Computed values

## Al$_3$YN$_4$ [Cm, monoclinic], Ag atom occupying an Al lattice site, ordered-alloy cell, site 2a, N coordination number 4, mean interatomic distance to these N atoms 1.96 Å
r²SCAN results
remark: the spin is unsure
Ag local moment for q = 0 (PAW sphere): 0.22 μB
Ag local moment for q = -1 (PAW sphere): 0.16 μB